First-principles data

MS-PBEl run on trigonal cesium rubidium silver telluride CsRbAg2Te2 [P-3m1, no. 164] finished: electron band mass = 0.08 m_e
SevenNet-l3i5 (machine-learned potential) run on tetragonal lithium sodium copper oxide LiNa2CuO2 [I4/mmm, no. 139] finished: mean atomic volume = 14.3 Å³ per atom
BEEF-vdW run on monoclinic LaY2F3At6 [Cm, no. 8] finished: mean atomic volume = 33.8 Å³ per atom
LDA run on tetragonal Ga2S2Te [I41md, no. 109], +1.5% biaxial (110) strain at constant perpendicular cell length finished: calculated band gap = 1.80 eV
r2SCAN run on AgZn2GaSe4 [I-42m], +2.4% uniaxial strain along [110], other dimensions held finished: calculated minimum vertical band gap = 1.170 eV
r2SCAN run on orthorhombic Ag2FeSiS4 [Fmm2, no. 42] finished: mean atomic volume = 20.7 Å³ per atom
r2SCAN run on rhombohedral intermetallic MgYPdAg [R3m, no. 160], lattice parameters set to MgLaPdAg values finished: mean NN distance = 2.838 Å, ⟨dNN⟩ (Y site, 14-fold coordination) = 3.382 Å
PET-OMAD-S (machine-learned potential) run on Nb3Au [P4/mmm] finished: bulk modulus K = 169 GPa